Calculated properties

Formula  Symmetry  Case  Theory  Remark  Result
orthorhombic Ti2TaAl5 intermetallic  Pmmm  -  SCAN  -  E_form -0.41 eV atom⁻¹
orthorhombic aluminum indium telluride AlInTe2  I222  -  MS0  doubtful: the cell and its end members may not have kept one structure  energy relative to the composition-weighted average of InTe and AlTe in their I4/mcm forms 11.63 meV/atom
CaLaRu2Sn2  P4mm  -  HSE06  -  elastic constant C33 100.9 GPa; elastic constant C44 20.98 GPa; Poisson's ratio (Hill) 0.273; speed of sound (longitudinal, polycrystalline) 4.150 km/s; speed of sound (shear waves, polycrystal) 2.319 km/s; Θ_D (elastic) 265.2 K
tetragonal Ti4Fe intermetallic  I4/m  pressure: 12 GPa  HSE06  -  V/N 14.2 Å^3/atom
HZnOF  Pnma  -  LAK  -  computed lowest direct bandgap 3.330 eV
cubic TiNi2 intermetallic  Fd-3m  uniaxially strained by -0.8% along [001]  r2SCAN  -  lowest q = 0 optical phonon frequency ν_opt (minus sign if imaginary) -32.20 cm^-1
tetragonal Ti3Mn2Fe intermetallic  P4/mmm  -  LDA  -  D(E) averaged from about 0.4 eV below to about 0.4 eV above E_F 0.975 states/eV per atom; highest spin magnetic moment among all atomic sites 0.000 Bohr magnetons
tetragonal AlB3N4  P-4m2  uniaxial [110] strain of +3%, laterally clamped  GW (G0W0@HSE06)  -  computed bandgap 5.06 eV